Computed values

1. monoclinic sodium titanium oxide (Na2Ti6O13) in #12, Pb-on-Na substitution, 1 in every 4 substituted: r2SCAN (remark: doubtful) M_tot per cell 1 μB
2. InGa4NAs4 in Cm, neutral Ga vacancy (site 3 of 4), 30-atom cell: r2SCAN (remark: doubtful: the moment doesn't fit the electron count, so bands are partly filled on this k-mesh) M_tot per cell 0.736 μB, max. atomic spin moment m_s 0.092 μB
3. NaGaBr4 in Pnma, Se substituting for Br (site 1 of 3), 1 in 16: r2SCAN M_tot per cell 1 μB, max. atomic spin moment m_s 0.544 μB
4. orthorhombic BaH2TeO2F4 in #31, Al-on-Te substitution, 1 in every 4 substituted: PBEsol M_tot per cell 1 μB, max. atomic spin moment m_s 0.160 μB
5. Ni2GeO4 in Fd-3m, Fe substituting for Ge, 1 in 4: PBEsol+SOC (remark: doubtful: the moment doesn't fit the electron count, so bands are partly filled on this k-mesh) M_tot per cell 15.89 μB, max. atomic spin moment m_s 1.455 μB, highest atom-resolved orbital moment m_L in absolute value 0.142 μB
6. orthorhombic magnesium zinc oxide (MgZn3O4) in #63, neutral vacant Zn site (site 1 of 2), 32-atom simulation cell: PBEsol M_tot per cell 1.97 μB, max. atomic spin moment m_s 0.271 μB
7. iron palladium oxide (FePd2O6), neutral Pd-on-Fe antisite in a sheet, 36-atom simulation cell: HSE06 (remark: doubtful: the run may have ended in a false, metastable or unconverged electronic or spin state) M_tot per cell 6 μB, max. atomic spin moment m_s 2.108 μB
8. monoclinic uranium palladium sulfide (UPd2S4) in #15, neutral vacant Pd site, 28-atom simulation cell: TPSSh M_tot per cell 6 μB, max. atomic spin moment m_s 1.962 μB
9. trigonal Hf2TiSiC4 in #156, Sc-on-Ti substitution, 1 in every 4 substituted: BLYP (remark: doubtful) M_tot per cell 0.009 μB, max. atomic spin moment m_s 0.001 μB
10. ScSi2TaO8 in I-4, Hf substituting for Sc, 1 in 4: r²SCAN+D3(BJ)-ATM M_tot per cell 1 μB, max. atomic spin moment m_s 0.139 μB
11. cubic scandium rhodium carbide (ScRh3C) in #221, Mg-on-Sc substitution, 1 in every 8 substituted: vdW-DF2 (remark: doubtful) M_tot per cell 0.001 μB, max. atomic spin moment m_s 0.000 μB
12. rutile TiO2 in P42/mnm, Re substituting for Ti, 1 in 16: MS0 M_tot per cell 3 μB, max. atomic spin moment m_s 2.144 μB
13. WMo3 in Fm-3m, Fe substituting for Mo (next to 4 Mo and 4 W), 4.17% Fe: BLYP (remark: doubtful: the moment doesn't fit the electron count, so bands are partly filled on this k-mesh) M_tot per cell 2.631 μB, max. atomic spin moment m_s 2.367 μB
14. D03 Fe3Ga, Hg-on-Ga substitution, Hg doping level: 25%: v2-sregTM M_tot per cell 26.41 μB, max. atomic spin moment m_s 2.433 μB
15. triclinic molybdenum platinum nitride (MoPt7N16) in #2, two widely spaced dopants: PBEsol (remark: doubtful: the moment doesn't fit the electron count, so bands are partly filled on this k-mesh) M_tot per cell 4.418 μB, max. atomic spin moment m_s 1.375 μB
16. Cs4CdZnPb2 in C2/m, Au substituting for Cd, 1 in 4: HSE06 M_tot per cell 1 μB, max. atomic spin moment m_s 0.110 μB
17. trigonal GaAl4BN6 in #143, neutral vacant Ga site, 72-atom simulation cell: LDA M_tot per cell 1.075 μB, max. atomic spin moment m_s 0.161 μB
18. Sr2CoWO6 in P21/c, neutral Co vacancy, 40-atom cell: HSE06 (remark: doubtful: the result may owe much to the strain of another method's geometry) M_tot per cell 7 μB, max. atomic spin moment m_s 2.987 μB
19. LaSF in P63/mmc, neutral F vacancy, 24-atom cell: EV93 M_tot per cell 0.942 μB, max. atomic spin moment m_s 0.114 μB
20. MgZnO2 in I-42d, Li substituting for Zn, under +0.75% of biaxial strain in the (001) plane, 25% Li: r2SCAN M_tot per cell 1 μB, max. atomic spin moment m_s 0.145 μB
21. Hf2ZrSiC4 in P3m1, Al substituting for Si, 1 in 4: r2SCAN (remark: doubtful: the moment doesn't fit the electron count, so bands are partly filled on this k-mesh) M_tot per cell 0.860 μB, max. atomic spin moment m_s 0.195 μB
22. HfPt6Cu in P4/mmm, Ni substituting for Cu, 1 in 4: PBEsol (remark: doubtful) M_tot per cell 0.964 μB
23. triclinic InNH5OF4 in #2, neutral vacant F site (site 4 of 4), 24-atom simulation cell: r2SCAN M_tot per cell 1 μB, max. atomic spin moment m_s 0.381 μB
24. tetragonal AgInS2, vanadium-on-In substitution, 1 in every 10 substituted: HLE17 M_tot per cell 1.997 μB, max. atomic spin moment m_s 2.049 μB
25. orthorhombic tantalum oxide (Ta2O5) in #65, Mg-on-Ta substitution, 1 in every 8 substituted: PBEsol (remark: doubtful: the moment doesn't fit the electron count, so bands are partly filled on this k-mesh) M_tot per cell 1.885 μB, max. atomic spin moment m_s 0.922 μB
26. trigonal Cd8S3Se5 in #156, neutral vacant Cd site (site 5 of 8), 48-atom simulation cell: r²SCAN+D3(BJ)-ATM (remark: doubtful: the moment doesn't fit the electron count, so bands are partly filled on this k-mesh) M_tot per cell 1.554 μB, max. atomic spin moment m_s 0.258 μB
27. tetragonal sodium gallium telluride (NaGaTe2) in #122, I-on-Te substitution, 1 in every 16 substituted: r2SCAN M_tot per cell 0.999 μB, max. atomic spin moment m_s 0.137 μB
28. monoclinic Gd2Ge2O7 in #12, N-on-O substitution (site 3 of 3), 1 in every 21 substituted: r2SCAN M_tot per cell 43 μB, max. atomic spin moment m_s 6.924 μB
29. MgTiNb2O8 in C2, neutral Nb vacancy (4-fold site), 24-atom cell: AM05 M_tot per cell 5 μB, max. atomic spin moment m_s 0.985 μB
30. CaP2N4 in Cc, neutral N vacancy (site 2 of 4), 28-atom cell: r2SCAN M_tot per cell 1 μB, max. atomic spin moment m_s 0.110 μB
31. tetragonal silver indium aluminum telluride (AgIn4AlTe8) in #111, Bi-on-Te substitution (next to 1 Ag and 2 In), 1 in every 16 substituted: MVS (remark: doubtful) M_tot per cell 0.995 μB
32. monoclinic strontium molybdenum oxide (SrMoO4) in #15, Zr-on-Mo substitution, 1 in every 4 substituted: BEEF-vdW M_tot per cell 2 μB, max. atomic spin moment m_s 0.522 μB